LAK on r²SCAN geometries predicts that an O atom (bonded to 2 Ga and 2 Zn; 3.93 Å from the defect) at interstitial H (charge +1; as a hydroxyl; nearest metals In at 2.5 Å, Zn at 2.5 Å, Zn at 2.5 Å, Ga at 2.8 Å and Zn at 3.1 Å) in amorphous InGaZnO4 (remark: such values missed their lab check; a learned potential made the glass) has an oxygen-17 quadrupolar coupling C_Q of 3.70 MHz.

PBEsol ΔSCF on r²SCAN+rVV10 geometries gives a C atom (in C2H6InO3; bonded to 2 H, O and In) of the adsorbed product of the step O-InMe2* + O3 → O-InMe(CH2-OOOH)* (earlier: InMe3 binds at O-H and loses Me as CH4) on hydroxyl-terminated bixbyite In₂O₃(111) with 3.4 bridging OH groups per square nanometer (areal coverage of 0.56 per square nanometer) (remark: its lab check passed, but had no case like this; the product may have lower forms) a binding energy E_b of the carbon 1s level with respect to the vacuum level of the surface without adsorbates (calibrated to one measured line) of 289.89 eV.

GGA-PBEsol predicts that Ge migration by the interstitial mechanism in cubic Sc2O3 (Ia-3) (path: the lowest for long-range travel, charge 0) (remark: not checked against measurements) has a migration barrier of 1.42 eV, a migration volume ΔV_m = ∂E_m/∂P of 4.9 Å3, a minimum ∂E_m/∂ε_biax over orientations, (001) plane, tensile strain positive of -154 meV/%, a rate of change of the diffusion barrier with equibiaxial tensile strain in the (001) plane, highest value over orientations of 77 meV/%, a lowest (signed) strain coefficient of the migration energy among orientations, under uniaxial tension along [110] of -58 meV/% and a maximum strain derivative of the migration barrier over orientations, uniaxial stress along [110] (tensile strain positive) of 82 meV/%.

HSE06 on r²SCAN geometries gives an O atom (bonded to 1 In, 1 Ga and 1 Zn; 3.33 Å from the defect) at an O vacancy (charge 0; the missing O was bonded to 1 In and 3 Zn; nearest metals Zn at 1.5 Å, In at 1.9 Å, Zn at 2.3 Å, Zn at 2.5 Å and Zn at 3.7 Å) in a-In–Ga–Zn–O with cation ratio In:Ga:Zn = 2:1:2 (remark: such values missed their lab check; a learned potential made the glass) an oxygen-17 quadrupolar coupling C_Q of 5.38 MHz.

DFT-LDA predicts that anatase TiO2 with 1 S for O in 16 formula units (stress-free, space group Pm, the ideal anatase cell's axes a ≤ b, single domain at 0 K and fixed strain) (remark: the same calculation in r2SCAN+rVV10 missed its lab check; functionals give different space groups; the cell is polar, so this may be a frozen ferroelectric's response) has a min. principal dielectric constant (static) of 27.6, an intermediate principal component of the diagonalized static dielectric tensor of 45.0 and an ε_static (largest eigenvalue) of 83.4.

HISS predicts that the complex formed by a monovacancy and a monovacancy in diamond-cubic germanium (net magnetization 2 μB (q = -2), 1 μB (q = -3)) (remark: the spin is unsure; a lower electronic state was found; such values missed their lab check) has a photoluminescence linewidth at 0 K for recombination of a conduction-band electron with the defect in charge state -2 of 0.06 eV and a full width at half maximum of the emission band at 0 K for hole capture at charge -3 of 0.02 eV.

LC-ωPBE-D3(BJ)/SMD//B3LYP-D4 predicts that Si–O bond cleavage in Si(OH)₂F-OSiH₃ (SiO₂ cluster model) by HF with H₃PO₄ in aqueous solution (3 additional explicit water molecules, 1 M preassociated etchant, associative pathway) (remark: this method missed its lab check) has a ΔG_PC relative to isolated reactants (T = 25 °C) of 19.8 kJ/mol.

r²SCAN+rVV10 gives wurtzite AlN with Zn on 4.17% of the cation sites and Ge on 4.17% of the cation sites (stress-free, one quasi-random Al44Zn2Ge2N48 cell, uniform polarization reversal through the layered hexagonal structure) an anion switching displacement relative to the cations (mean) of 1.189 Å and an average dynamical charge per anion along the switching path of -2.97 e.

transition-state theory on HSE06-D3(BJ)//r²SCAN+rVV10 gives the reaction Bi(CH3)3(g) → Bi(CH3)2* + CH3* (dissociative adsorption; Bi(CH3)2 goes to the As atom and CH3 to the In atom) at two bonded surface atoms (bare In and bare As) on adsorbate-free InAs(110) (in-plane supercell area 1.57 nm²) (remark: r2SCAN+rVV10 missed its lab check on barriers; a higher saddle may lie on the way; a lower path may exist) a log10(rate/s⁻¹) per free site from the gas at 1 Torr, 400 °C of -3.0, a log10(rate/s⁻¹) per free site from the gas at 1 Torr, 550 °C of -2.3, a log10(rate/s⁻¹) per free site from the gas at 1 Torr, 700 °C of -1.8, a base-10 logarithm of the rate constant (s⁻¹) at 400 °C, with the adsorbed state as the initial state of 1.4, a base-10 logarithm of the rate constant (s⁻¹) at 550 °C, with the adsorbed state as the initial state of 3.4 and a base-10 logarithm of the rate constant (s⁻¹) at 700 °C, with the adsorbed state as the initial state of 4.8.

harmonic transition-state theory on rev-vdW-DF2 predicts that the reaction AlH2* → AlH* + H* on Al/Cu-terminated η2-CuAl(001) (axes b < c < a) (remark: this method missed its lab check on barriers) has a base-10 logarithm of the forward reaction rate constant in s⁻¹ at 200 °C of 8.0, a base-10 logarithm of the forward reaction rate constant in s⁻¹ at 300 °C of 8.9, a base-10 logarithm of the forward reaction rate constant in s⁻¹ at 400 °C of 9.6 and a log10 of the site-normalized backward rate constant in s⁻¹ at unit coverages, 300 °C of 9.0.

HSE predicts that interstitial Ti near the interface of SiO2 on Si(001) (model 2) (1.0 Å into the Si from interface 1, bonded to 3 O + 1 Si at charge +2, bonded to 3 O + 1 Si at charge -1, Fermi level at the VBM of Si, against hcp Ti) (remark: one site in one model; not converged with the cell's size; a hybrid's energy for a metal is a doubtful reference; not checked against measurements) has a formation energy of the defect with charge q = +2 of -0.04 eV.

harmonic transition-state theory on RPBE//rev-vdW-DF2 predicts that the reaction Ru(PhEt)(chd)* + O* → Ru(PhEt)* + cyclo[CH(O)CH2CH2CHCHCH]* on Ru(10-11) (PhEt: ethylbenzene, chd: 1,3-cyclohexadiene) (remark: an adsorbed state has a lower form, perhaps behind a barrier; a lower path, on which other bonds change too, may exist; the path's real top is probably higher; only an estimate, as no saddle converged) has a log10(k_f/s⁻¹) at 200 °C, per site at unit coverages of -39.1, a log10(k_f/s⁻¹) at 300 °C, per site at unit coverages of -29.9 and a log10(k_f/s⁻¹) at 400 °C, per site at unit coverages of -23.4.